Simulation summary

compound, space group, theory, density of electronic states g(E) within roughly 0.2 eV on either side of the Fermi level [states/eV per atom], average vF [10⁵ m/s]
PtAg, P4/nmm, HSE, 0.422, 7.992